Compound; Space group; System; Method; Result
Ag2CuPO4; P1; -; HSE; "computed least direct gap 2.24 eV; computed band gap with spin-orbit coupling 1.71 eV; density 5.78 g/cm³; energy above competing phases 91 meV/atom"
Bi3SbS6; Pmc21; -; r2SCAN+rVV10; formation energy -0.4 eV per atom
titanium tin oxide (Ti2SnO6); C2/m; -; r2SCAN+U; "density 5.63 g/cm³; energy above competing phases 142 meV/atom"
B2 VFe; -; (210) face; r²SCAN; work function 4.0 eV
holmium aluminum silicide (HoAl2Si2); P-3m1; -; r²SCAN; volume 20 Å³ per atom
Ag16Zn8FeSn7Te8S24; Cm; -; r2SCAN+rVV10; bulk modulus 59 GPa
Sn2SiSe6; Ibam; -; r2SCAN+rVV10; volume 31 Å³ per atom
Cu-Ga compound Cu8Ga; I4/mmm; -; r²SCAN; "density 9.08 g/cm³; energy above competing phases 5 meV/atom; cohesive energy 3.82 eV/atom; states at Fermi level 0.30 per eV per atom"
spinel Na2WO4; -; -; r2SCAN0; computed band gap 8.0 eV
indium niobium sulfide (In31NbS32); Cm; -; r²SCAN; formation energy -0.7 eV per atom
anti-Th3P4-type La4Bi3; -; (411) face; r2SCAN+rVV10; surface energy 0.9 J/m²
MoNCl3; P-1; -; r²SCAN; bulk modulus 8 GPa